First-principles data

LDA run on IrPtO4 (P-421m) finished: near-Fermi-level density of states (DOS, window half-width ≈ 0.4 eV) = 0.572 states/eV per atom
r²SCAN run on ZrWO4 (F222) finished: near-Fermi-level density of states (DOS, window half-width ≈ 0.4 eV) = 0.446 states/eV per atom
RPBE run on hexagonal FeCo5 (#187) finished: near-Fermi-level density of states (DOS, window half-width ≈ 0.4 eV) = 1.053 states/eV per atom, DOS spin polarization near E_F = -67.03 %, largest local magnetic moment (spin contribution) = 2.567 μB
r2SCAN+SOC run on rhombohedral HfNb2VC4 (#160) finished: near-Fermi-level density of states (DOS, window half-width ≈ 0.4 eV) = 0.379 states/eV per atom